With r2SCAN meta-GGA, we obtain for Mg24HgZn7O32 [P4/mmm] a formation energy of -2.5 eV per atom.

With r2SCAN meta-GGA, we obtain for La3Th2Ge3 [P6_3/mcm, #193] a formation energy of -0.7 eV per atom.